First-principles data

Compound; Space group; Case; experimental value; Method; Result
KYNi4Ge4; P4/mmm; -; -; DFT (r2SCAN); formation energy -0.42 eV per atom
BaPd4Cd; Cmmm; -; -; DFT (r2SCAN); formation energy -0.51 eV per atom
Tl3InCl4; Im-3m; neutral Cl vacancy (VCl); -; r²SCAN+rVV10; change of the net moment by a vacancy 0.00 μB
TlVO2(TeO3); Pna2_1; -; density = 6.103 g/cm³ (single crystal, calculated from X-ray cell, X-ray diffraction); DFT (r2SCAN); "density 6.18 g/cm³; energy above competing phases -11 meV/atom; cohesive energy 4.63 eV/atom"
YSeF; Pmmn; -; -; HSE06+D3; "theoretical least direct gap 3.56 eV; density 4.50 g/cm³; energy above competing phases 184 meV/atom"
HfO2: monoclinic HfO2 with 1 Al added, and 1 Hf and 2 O removed, in charge state +1, structure 7a45cc; -; -; -; PBEsol; energy from the start -0.24 eV
ordered W0.25Mo1.75N3(11-2-1) surface; P1; -; -; DFT (r2SCAN); surface energy 2.69 J/m²
Ga2HfZrSe2; P4mm; -; -; r²SCAN+rVV10; "density 8.30 g/cm³; energy above competing phases 54 meV/atom; cohesive energy 5.07 eV/atom; states at Fermi level 0.45 per eV per atom"
brucite Mg(OH)2; P-3m1; -; density = 2.4 g/cm³ (brucite, synthetic), cohesive energy = 2005.9 kJ/mol (298 K); DFT (r2SCAN); "density 2.42 g/cm³; energy above competing phases -20 meV/atom; cohesive energy 4.28 eV/atom"
GaAlPSe; R-3m; -; -; optB86b-vdW; formation energy -0.60 eV per atom
InAlS3; Pnnm; -; -; r²SCAN+rVV10; magnetic moment 0.00 μB per atom
RaNiSi(103) surface; Pnma; spin polarization neglected; -; DFT (r2SCAN); work function 3.02 eV